Calculated properties

crystal; space group; measured; functional; remark; formation energy from the elements [eV/atom]
Mo₂ReS₈W; Pmm2; -; DFT-LDA; doubtful: it includes the strain energy of another functional's geometry; -0.93
Cd₈S₃Se₅; P2/m; -; TPSS; doubtful: it includes the strain energy of another functional's geometry; -0.50
AgFSeSr; P4/nmm; -; GGA-PBE; -; -2.03
AsBiFe₂O₆; R3; -; GGA-PBEsol; -; -1.21
SnSi2Ge3; I-4m2; -; SCAN; doubtful: it includes the strain energy of another functional's geometry; 0.08
CdSnS2; P-6m2; -; rev-vdW-DF2; -; -0.36
LAO (LaAlO₃); I4/mcm; La2Al2O6 (R-3c): formation enthalpy -3588 kJ/mol (298 K); GGA-PBEsol; -; -3.45
B₂Cr₅Si; I4/mcm; -; r²SCAN; -; -0.21